Q: What does DFT-r2SCAN give for S on the N site (S_N) in C3N [Cmmm] (25% S)?
A: The theoretical gap between filled and empty levels is 0.000 eV.